1. tetragonal GaO₄Ta in I4₁md: PBEsol isotropically averaged refractive index n(λ → ∞) 2.278, optical birefringence (extraordinary minus ordinary) 0.075
2. monoclinic ordered YAl₀.₅Ga₀.₅O₃ in P2₁/c: MACE-MPA-0+D3(BJ) (machine-learned potential) G_Hill 100.1 GPa, polycrystalline Young's modulus (Hill) 256.0 GPa, largest normal-mode wavenumber at the simulation cell's Brillouin-zone center 691.5 cm^-1, mixing enthalpy with respect to Pnma YGaO₃ and Pnma YAlO₃ 3.712 meV atom⁻¹, ν (Hill average) 0.278, polycrystalline longitudinal sound velocity 7.540 km/s
3. monoclinic ordered PbS₀.₅Se₀.₅ in C2/m: TASK (remark: doubtful) m_e* 0.20 m0
4. trigonal S₂Se₄SnZr₂ in P3m1, uniaxial strain ∥ [112̄0]: +2.4%, transverse dimensions constant: rVV10 strain energy 4.752 meV atom⁻¹, uniaxial stress (+ tensile, − compressive) 2.438 GPa